With rev-vdW-DF2, we obtain for the band of the O-H stretch of weakly hydrogen-bonded OH bonded to Si (the lower in wavenumber of 2 such; one mode per cell) at the reacting site before the step O-SiMe3* + SiCl4 → O-SiCl3* + SiMe3Cl (earlier: SiMe3(NMe2) binds at O-H and loses NMe2 as HNMe2) on α-cristobalite SiO2(101) with 4.9 single silanols per nm² (1.6 nm² cell) an average length of the bonds undergoing the stretching vibration of 0.981 Å.
With r2SCAN+rVV10, we obtain for the band of the O-H stretch of hydrogen-bonded OH bonded to two Zn (one mode per cell) at the reacting site before the step O-H* + O-WF5* → (O)2WF4* + HF (earlier: WF6 binds at O-H and loses F as HF) on amorphous InGaZnO4 with 6.9 OH per nm² (1.2 nm² cell) (remark: one small patch, and a learned potential made the glass) an average length of the bonds undergoing the stretching vibration of 0.967 Å, a k∥ (Cartesian, interatomic, along the bond) of 47.2 eV/Å² and a H···F H-bond distance of 1.93 Å.
With GGA-PBEsol, we obtain for the band of the Si-O stretch of OH bonded to Si (mixed with the motion of the slab's own bonds; bend of OH bonded to Si; one mode per cell) at the reacting site after the step H2O(g) → OH* + H* (at the two atoms of one dimer (bare Si and bare Ge)) on bare silicon (001) surface with a 2×1 reconstruction (A_cell = 2.4 nm²) (remark: the product may have lower forms) an average length of the bonds undergoing the stretching vibration of 1.666 Å.
With rev-vdW-DF2, we obtain for the band of the antisymmetric Si-N stretch of N bonded to Hf and three Si (mixed with the skeletal bend at Si bonded to four N; the higher in wavenumber of 2 such; 4 modes per cell) at the reacting site after the step N-Hf(NH2)(NMe2)2* + NH3 → N-Hf(NH2)2(NMe2)* + HNMe2 (earlier: Hf(NMe2)4 binds at N-H and loses NMe2 as HNMe2, then NH3 replaces the grafted group's NMe2 with NH2, releasing HNMe2) on (0001) face of beta-Si₃N₄ carrying 6.0 NH₂ sites and 6.0 NH sites per nm² (A_cell = 1.5 nm²) (remark: the product may have lower forms) an average length of the bonds undergoing the stretching vibration of 1.754 Å.
Calculations on the band of the Si-O stretch of O bonded to Hf and Si (one mode per cell) at the reacting site after the step O-H* + SiMe3(NMe2) → O-SiMe3* + HNMe2 on amorphous HfO₂ surface model (OH coverage = 6.7 nm⁻²) (A_cell = 1.2 nm²) with r2SCAN+rVV10 (remark: one small patch, and a learned potential made the glass; the product may have lower forms) yield an average length of the bonds undergoing the stretching vibration of 1.634 Å, a k∥ (Cartesian, interatomic, along the bond) of 24.5 eV/Å² and a relative contribution of the named vibration to the band of 76 %.
With r2SCAN+rVV10, we obtain for the band of the Al-O stretch of O bonded to two Al and Hf (mixed with the Al-O stretch of O bonded to three Al and Hf; one mode per cell) at the reacting site before the step HfCl3* → HfCl2* + Cl* (earlier: HfCl4 dissociates at its bond to Cl) on bare (0001) surface of α-Al₂O₃ (A_cell = 1.4 nm²) (remark: other bonds also changed, which the equation doesn't show) an average length of the bonds undergoing the stretching vibration of 1.783 Å and a k∥ (Cartesian, interatomic, along the bond) of 12.8 eV/Å².